formula & case & functional & remark & result \\
\hline
bare Ru(0001) & RuO4 adsorbed on a full inhibitor layer of 1-octanethiol (bound by OctSH → C8H17S* + ½ H2; 5.7 per nm²), less one molecule per cell,, 1.57 nm² cell, gas at 10 Pa & transition-state theory on r2SCAN+rVV10 & not checked against measurements; the reference layer relaxed to a lower form; with estimated vibrations & log10 of the equilibrium fractional coverage of the molecular (non-dissociated) precursor state at 250 °C, ignoring its reactions 0.0 \\
TiN(111) surface with 1 ML of F at the lattice positions of the next N layer & tricarbonyl(2,3-dimethylbutadiene)ruthenium adsorbed, 0.93 nm² cell & optB88-vdW//r2SCAN+rVV10 & not checked against measurements & non-dissociative adsorption energy (negative if bound) -0.71 eV \\
aminated m-HfO$_2$(001) with 3.8 bridging NH$_2$/nm² and 3.8 bridging OH/nm² & MoCl5 adsorbed, 1.06 nm² cell, gas at 10 Pa & transition-state theory on r2SCAN+rVV10 & not checked against measurements; the adsorbed molecule has a nearly broken bond; the slab has a lower form & log10 of the equilibrium fractional coverage of the molecular (non-dissociated) precursor state at 250 °C, ignoring its reactions 0.0 \\
clean (0001) surface of cobalt & trichloro(cyclopentadienyl)hafnium adsorbed, 0.84 nm² cell & RPBE//r2SCAN+rVV10 & not checked against measurements & non-dissociative adsorption energy (negative if bound) 0.43 eV \\
bare Mo(110) & reaction Mo(cht)(CO)3 → Mo(cht)(CO)2* + CO* (Mo(cht)(CO)3 = tricarbonyl(cycloheptatriene)molybdenum) at a full inhibitor layer of acetic acid (bound by AcOH → C2H3O* + O* + ½ H2; 3.9 per nm²), 1.54 nm² cell & r2SCAN+rVV10 & not checked against measurements; a spectator ligand has slipped on or left its metal; from a constrained structure, not a true saddle; the top may be a constrained point on the way into the layer & TS energy relative to separated reactants 0.38 eV; activation barrier from the adsorbed state 1.21 eV; shift of the transition-state energy by the inhibitor, inhibited less uninhibited surface, each at its best site 5.98 eV \\
α-cristobalite SiO2(101) with 4.9 single silanols per nm² & tricarbonyl(trimethylenemethane)ruthenium adsorbed on a full inhibitor layer of (dimethylamino)trimethylsilane (bound by SiMe3(NMe2) + H* → SiC3H9* + C2H7N; 2.5 per nm²), 1.63 nm² cell, gas at 10 Pa & transition-state theory on optB88-vdW//r2SCAN+rVV10 & not checked against measurements; with estimated vibrations & log10 of the equilibrium fractional coverage of the molecular (non-dissociated) precursor state at 250 °C, ignoring its reactions -8.5 \\
unpassivated, adsorbate-free p(2x2) Ge(100) with asymmetric surface dimers & reaction Si2H6 → SiH2(SiH3)* + H*, 1.28 nm² cell & r2SCAN+rVV10 & - & length of the new Si-Ge bond in the product 2.39 Å; length of the new H-Ge bond in the product 1.55 Å \\
Si(100)-(2×1) with two H per dimer, one on each dimer atom & reaction NiCp2 → NiC10H10* (in which the surface's Si-Si bond parts; NiCp2 = bis(cyclopentadienyl)nickel), 1.18 nm² cell, gas at 10 Pa & transition-state theory on r2SCAN+rVV10 & this method missed its lab check on sticking probabilities; a spin crossing wasn't calculated; its electronic state is in doubt; with estimated vibrations & log10 of the site-normalized net reaction rate in s⁻¹ at 150 °C, with competing channels neglected -16.9; log10 of the site-normalized net reaction rate in s⁻¹ at 250 °C, with competing channels neglected -13.8; log10 of the site-normalized net reaction rate in s⁻¹ at 350 °C, with competing channels neglected -11.6; log10 of the site-normalized net reaction rate in s⁻¹ at 450 °C, with competing channels neglected -10.0 \\
amorphous MoO3 with 4.1 OH per nm² (a model of molybdenum's native oxide) & H2O adsorbed on a full inhibitor layer of 3-hexyne (bound by hexyne + H* → C6H11*; 2.7 per nm²), 1.46 nm² cell & optB88-vdW//r2SCAN+rVV10 & r2SCAN+rVV10 missed its lab check on layers' densities and losses; one patch of a glass that a learned potential made & non-dissociative adsorption energy (negative if bound) -0.91 eV \\
amorphous Si3N4 with 4.3 NH2 and 4.3 NH per nm² & reaction [C8H17O3P]H* + HfCp(NMe2)3 → [C8H17O3P]Hf(C5H5)(NMe2)2* + HNMe2 (HfCp(NMe2)3 = (cyclopentadienyl)tris(dimethylamido)hafnium) at a full inhibitor layer of octylphosphonic acid (bound by OctPO3H2 + NH2* → PC8H18O3* + NH3; 4.3 per nm²), 1.16 nm² cell, gas at 10 Pa & transition-state theory on rev-vdW-DF2//r2SCAN+rVV10 & not checked against measurements; from a constrained structure, not a true saddle; its edge-sharing tetrahedra may be unusually reactive; one patch of a glass that a learned potential made; the final products' energy is unknown; the slab has a lower form; with estimated vibrations & log10 of the site-normalized net reaction rate in s⁻¹ at 150 °C, with competing channels neglected -69.6; log10 of the site-normalized net reaction rate in s⁻¹ at 250 °C, with competing channels neglected -57.1; log10 of the site-normalized net reaction rate in s⁻¹ at 350 °C, with competing channels neglected -48.6 \\
clean (111) surface of copper & reaction Hf(OiPr)4 → Hf(OiPr)3* + OiPr* (Hf(OiPr)4 = tetraisopropoxohafnium) at a full inhibitor layer of acetic acid (bound by AcOH → C2H3O2* + ½ H2; 6.7 per nm²), less one molecule per cell,, 1.48 nm² cell & rev-vdW-DF2//r2SCAN+rVV10 & not checked against measurements; the inhibitors move aside, over an unknown barrier & TS energy relative to separated reactants 0.70 eV; activation barrier from the adsorbed state 1.42 eV; shift of the transition-state energy by the inhibitor, inhibited less uninhibited surface, each at its best site 1.49 eV; reaction energy with the products still adsorbed, referenced to the separated reactants 0.42 eV \\
bare W(110) & reaction C8H10N* + H2 → PhNMe2 + H* at a full inhibitor layer of N,N-dimethylaniline (bound by PhNMe2 → C8H10N* + ½ H2; 2.0 per nm²), 1.48 nm² cell & rev-vdW-DF2//r2SCAN+rVV10 & r2SCAN+rVV10 missed its lab check on layers' densities and losses; other bonds change too & reaction energy with the products still adsorbed, referenced to the separated reactants -1.14 eV; reaction energy from the separated reactants to the separated products 1.77 eV; energy of desorption of the volatile product 2.91 eV \\